Computed values

crystal, system, method, remark, "trap energy ET − EV for the +1/0 transition, with respect to the Al0.25Ga0.75N valence band [eV]", "trap energy ET − EV for the 0/-1 transition, with respect to the Al0.25Ga0.75N valence band [eV]"
N vacancy close to the Si3N4/Al0.25Ga0.75N interface for the two polar orientations of Al0.25Ga0.75N, "5.0 Å into amorphous Si3N4 from interface 1 (metal-polar Al0.25Ga0.75N(0001)/Si3N4), site bonded to 3 Si", r2SCAN, one site in one model; includes a wider rearrangement of the stack; the same calculation in HSE06 missed its lab check, 2.04, 2.77